DFT results

* atomic N adlayer on Si-terminated CoSi2(111), A = 1.12 nm²: r2SCAN+rVV10//rev-vdW-DF2 (remark: not checked against measurements; may be too high, as it was run without spin) mean formation energy per adsorbate (0.9 per nm², against N2(g)) 0.27 eV